DFT results

With LDA, we obtain for MgZnIn4O8 [R3m] (remark: doubtful: it includes the strain energy of another functional's geometry) a formation energy per atom of -2.04 eV/atom.
With HSE06, we obtain for a Cu dopant on a Cr site (Cu_{Cr}) in Cr2Ir [Fd-3m] (1-in-16 replacement) a near-Fermi-level density of states (DOS, window half-width ≈ 0.4 eV) of 0.500 states/eV per atom.
Calculations on a neutral O vacancy (V_{O}) (next to 2 Ru) in Ba3Ru2ZnO9 [P-3m1] (30-atom supercell, referenced to the pure elements) with r2SCAN-L (remark: doubtful: it includes the strain energy of another functional's geometry) yield a formation energy E_f of 3.68 eV.
Calculations on a (001)-oriented surface of CoSi [P2_1/c] (9.0 Å slab) with WC (remark: doubtful: it includes the strain energy of another functional's geometry) yield a surface formation energy of 2.25 J m-2.
Calculations on a (110)-oriented surface of La2RhSn4 [Amm2] (6.5 Å slab) with BEEF-vdW yield a near-Fermi-level density of states (DOS, window half-width ≈ 0.2 eV) of 0.479 states/eV per atom.
With MACE-MPA-0+D3(BJ) (machine-learned potential), we obtain for BiSb3Se4Cl4 [Cm] a max. Γ phonon freq. (computed cell) of 208.7 cm-1 and an alloy formation enthalpy from the P21/m parent compounds SbSeCl and BiSeCl of 0.989 meV atom⁻¹.
Calculations on the (001) surface of FePt2Ni6 [C2/m] (7.2 Å film) with r2SCAN yield a near-Fermi-level density of states (DOS, window half-width ≈ 0.2 eV) of 0.923 states/eV per atom, a spin polarisation near the Fermi level of -70.35 % and a highest spin magnetic moment among all atomic sites of 3.196 μ_B.
With HISS+SOC, we obtain for a Pt dopant on a Nb site (Pt_{Nb}) in CrB-type NbB (1-in-14 replacement) a near-Fermi-level density of states (DOS, window half-width ≈ 0.4 eV) of 0.233 states/eV per atom.